LaBe2C2 (P4/mbm) was studied in r2SCAN meta-GGA, where its C-p PDOS at E_F equals 0.404 per eV per atom of any kind.
Within r2SCAN meta-GGA, Y2C2Te (C2/m) is found to have a C-p PDOS at E_F of 0.103 per eV per atom of any kind.